Simulation summary

Within G0W0@r2SCAN, with spin-orbit coupling where it matters, averaged at 300 K, over all directions, Co2Si-type distrontium germanide is found to have a mean electron mass by G0W0 of 0.302 mₑ.
Within G0W0@r2SCAN, with spin-orbit coupling where it matters, averaged at 300 K, over all directions, orthorhombic InBiTe (space group Pbam) (start: r²SCAN, carriers: electrons) is found to have a mean electron mass by G0W0 of 0.098 mₑ.
Ag2CdSiTe2Se2 (space group C2) was studied in G0W0@r2SCAN, with spin-orbit coupling where it matters, averaged at 300 K, over all directions, where its mean electron mass by G0W0 equals 0.129 mₑ.
tetragonal AlInSb2 (space group P-4m2) (start: r²SCAN, carriers: electrons) was studied in G0W0@r2SCAN, with spin-orbit coupling where it matters, averaged at 300 K, over all directions, where its mean electron mass by G0W0 equals 0.10 mₑ.
triclinic Nb2Sr6O11 (space group P1) was studied in G0W0@r2SCAN, with spin-orbit coupling where it matters, averaged at 300 K, over all directions, where its mean electron mass by G0W0 equals 1.11 mₑ.
Within G0W0@r2SCAN, with spin-orbit coupling where it matters, averaged at 300 K, over all directions, tetragonal Zr5CaBa4O15 (space group P4/mmm) is found to have a mean electron mass by G0W0 of 0.685 mₑ.
monoclinic HgAg2SiTeS3 (space group Cm) was studied in G0W0@r2SCAN, with spin-orbit coupling where it matters, averaged at 300 K, over all directions, where its mean electron mass by G0W0 equals 0.212 mₑ.
Within G0W0@r2SCAN, with spin-orbit coupling where it matters, averaged at 300 K, over all directions, n = 2 Ruddlesden–Popper Ti2Sr3O7 is found to have a mean electron mass by G0W0 of 0.669 mₑ.
Within G0W0@r2SCAN, with spin-orbit coupling where it matters, averaged at 300 K, over all directions, cubic bismuth pyrotitanate (Bi2Ti2O7) (space group Fd-3m) is found to have a mean electron mass by G0W0 of 0.694 mₑ.
Within G0W0@r2SCAN, with spin-orbit coupling where it matters, averaged at 300 K, over all directions, orthorhombic CdCa2P2 (space group Cmc2_1) (start: r²SCAN, carriers: electrons) is found to have a mean electron mass by G0W0 of 0.21 mₑ.
Within G0W0@r2SCAN, with spin-orbit coupling where it matters, averaged at 300 K, over all directions, rhombohedral HgCaO2 (space group R-3m) (start: r²SCAN, carriers: electrons) is found to have a mean electron mass by G0W0 of 0.646 mₑ.
Within G0W0@r2SCAN, with spin-orbit coupling where it matters, averaged at 300 K, over all directions, hexagonal In4Se3S (space group P6_3mc) is found to have a mean electron mass by G0W0 of 0.15 mₑ.
Within G0W0@r2SCAN, with spin-orbit coupling where it matters, averaged at 300 K, over all directions, Cd3TeSe2 (space group P3m1) (start: r²SCAN, carriers: electrons) is found to have a mean electron mass by G0W0 of 0.113 mₑ.
Within G0W0@r2SCAN, with spin-orbit coupling where it matters, averaged at 300 K, over all directions, As2Te2Se (space group R-3m) is found to have a mean electron mass by G0W0 of 0.123 mₑ.